Calculated properties

| crystal | system | method | remark | result |
|---|---|---|---|---|
| O-covered Mo(110) (0.50 ML, threefold sites, 2×1) | C atom (in C6H8Ru; bonded to 2 H and 2 C; one of 2 alike) of reacted (benzene)(1,3-cyclohexadiene)ruthenium (split into C6H8Ru (on Mo and O) and C6H6 (with no bond to the surface)), at a coverage of 0.89/nm² | r2SCAN ΔSCF on r2SCAN+rVV10 geometries | its lab check passed, but had no case like this; other products may be lower | C 1s XPS peak position on a Fermi-referenced binding-energy scale calibrated with one measured line 284.78 eV |
| polar orthorhombic (Pca21) HfO2 with Ca on 3.12% of the cation sites and compensating vacancies on 1.56% of the O sites | (111) film at -2% biaxial strain, one quasi-random Hf31CaO63 cell, single domain, axis 1 the long one and 3 along the polarization as counted from fluorite | DFT (PBEsol) | not checked against measurements | stiffness tensor element c11 418 GPa; stiffness tensor element c22 396 GPa; stiffness tensor element c33 385 GPa; stiffness tensor element c23 137 GPa; stiffness tensor element c13 139 GPa; stiffness tensor element c12 174 GPa |